Calculated properties

Cd2SeTe (space group P3m1) by GGA-PBEsol → theoretical E$_g$ 0.15 eV
monoclinic Cu$_2$HgSnSTe$_3$ (space group Cm), at 3 GPa by r²SCAN+SOC → N(E) within ~0.2 eV of E$_F$ 0.036 states/eV per atom
hexagonal Ta$_4$Ni$_3$ (space group P6/mmm) by HSE → theoretical E$_g$ 0.00 eV
LiSbS2 (space group Pnma) by BEEF-vdW → E$_f$ -0.78 eV per atom
cubic Ni$_2$PbO$_4$ (space group Fd-3m) by HISS (remark: doubtful) → theoretical E$_g$ 1.82 eV
tetragonal NbNi$_2$Si$_2$ (space group P4/mbm) by PET-OMat-S (machine-learned potential) → average volume per atom 12.7 Å³/atom
orthorhombic Rb$_3$InP$_2$ (space group Ibam), on the lattice of K3InP2 by GGA-PBEsol (remark: doubtful) → ε$_∞$ (isotropic average) 6.721, long-wavelength refractive index n$_∞$ averaged over polarisation directions 2.593
In7P3As3Sb (space group R3m) by r²SCAN → density 5.228 g/cm³, mean nearest-neighbour distance 2.607 Å, unit-cell edge length a 4.302 Å, c-axis length 73.92 Å, average of the 4 shortest interatomic distances from the In site 2.638 Å
1T-SiTe$_2$ (space group P-3m1), +2% uniaxial strain along [11-20] by BEEF-vdW → lowest zone-center optical phonon frequency (negative if imaginary) 74.80 cm^-1
tetragonal LiCuInAlTe$_4$ (space group I-4), +1% uniaxial strain along [110] by HSEsol → theoretical direct band gap 2.013 eV
hexagonal Ti$_2$Sn (space group P6$_3$/mmc) by LDA+SOC (remark: doubtful) → N(E) within ~0.2 eV of E$_F$ 0.628 states/eV per atom
orthorhombic NbSi (space group Pnma) by GGA-PBEsol → E$_f$ -0.63 eV per atom
orthorhombic Y$_2$Rh$_2$Cu (space group Immm) by HSEsol → N(E) within ~0.2 eV of E$_F$ 0.382 states/eV per atom
trigonal Mg$_2$Y$_2$LuIn (space group P-3m1), +1.5% biaxial strain in the (0001) plane, other dimensions held by PET-OMAD-S (machine-learned potential) (remark: without LO-TO splitting) → top zone-centre optical mode 229 cm^-1
orthorhombic GaTaO$_4$ (space group Cmmm) by RPA@r²SCAN (remark: doubtful: it includes the strain energy of another functional's geometry) → E$_f$ -2.63 eV per atom
tetragonal PdCu$_3$ (space group I4/mmm) by HSE → N(E) within ~0.2 eV of E$_F$ 0.237 states/eV per atom, average electron speed at the Fermi level 10.94 10⁵ m/s
trigonal SnMoS$_3$Te (space group P3m1) by HSE (remark: doubtful) → theoretical direct band gap 1.332 eV
orthorhombic ordered PbS$_{0.75}$Te$_{0.25}$ (space group Cmmm) by optB88-vdW (remark: doubtful: it includes the strain energy of another functional's geometry) → E$_f$ -0.61 eV per atom
Ba3MgO4 (space group Cmmm) by rigid-ion Morse (force field) → bulk modulus K 56 GPa
orthorhombic TiRh (space group Cmcm) by MACE-MPA-0 (machine-learned potential) → E$_f$ -0.77 eV per atom [measured: TiRh (phase not stated): formation enthalpy -143 kJ/mol (calorimetry at 1400 K, high-temperature mixing calorimetry)]
orthorhombic HfTi$_2$Si$_6$ (space group C222) by HSE → N(E) within ~0.2 eV of E$_F$ 0.312 states/eV per atom
orthorhombic In$_2$SMoO$_8$ (space group Cmmm) by GGA-PBEsol → bulk modulus K 160 GPa
MgHfN2 (space group I41/amd) by HSE → theoretical E$_g$ 1.79 eV
PVO4 (space group I41/amd) by r²SCAN → density 4.122 g/cm³, mean nearest-neighbour distance 1.625 Å, unit-cell edge length a 6.391 Å, c-axis length 5.756 Å, average of the 8 shortest interatomic distances from the P site 2.279 Å
tetragonal NiCu$_2$ (space group I4/mmm) by EAM (force field) → lowest zone-center optical phonon frequency (negative if imaginary) 154.6 cm^-1
tetragonal ordered SrGa$_{0.5}$Al$_{3.5}$ (space group P-4m2) by r²SCAN → N(E) within ~0.2 eV of E$_F$ 0.192 states/eV per atom
trigonal CsZnSbCl$_6$ (space group P312) by r²SCAN+D3(BJ) → average volume per atom 32.9 Å³/atom
tetragonal Ag$_2$CuZn (space group P4mm) by PET-MAD-S 1.6 (machine-learned potential) → E$_f$ 0.00 eV per atom
β-SeO$_2$ by r²SCAN+rVV10 → theoretical E$_g$ 4.08 eV
TiTaW6 (space group Amm2) by GGA-PBEsol (remark: without LO-TO splitting) → top zone-centre optical mode 302 cm^-1
YSc4GaN6 (space group Pmmm) by GGA-PBEsol → average volume per atom 11.5 Å³/atom
orthorhombic InBPSb (space group Pmm2) by HSE12s → average volume per atom 21.2 Å³/atom